Calculated properties

We ran r²SCAN+U on TcNiO₃ in R3, #146 and found that its V/N is 10 A^3/atom. We ran DFT-r2SCAN on InEu₂Li₄Sb in R3̄m, #166 and found that its ΔEf is -0.5 eV per atom.